DFT results

| crystal | space group | case | method | nearest-neighbor distance of Ga in bulk, q = 0 [Å] | net charge on the gallium atom from Löwdin population analysis, for the bulk defect with total charge 0 [e] | relaxation volume Ω_rel in the bulk for charge state 0 [Å^3] |
|---|---|---|---|---|---|---|
| AlN (aluminium nitride) | P6₃mc, no. 186 | gallium on the aluminum site at the undissociated basal-plane screw dislocation, Burgers vector 1/3⟨11-20⟩, line along ⟨11-20⟩, core structure: shuffle set, in the middle of a six-membered ring, one defect per 12.4 Å of line | DFT (r2SCAN) | 1.94 | 0.85 | 1.9 |